First-principles data

formula	space group	system	method	result
LaBiAl2O6	#132	+1.5% uniaxial strain parallel to [100]	PET-OMat-S+D3(BJ) (machine-learned potential)	average volume per atom 10.9 A^3/atom
Ba4WMn3O12	#229	-	PBE+U	total magnetic moment per atom 0.55 μB/atom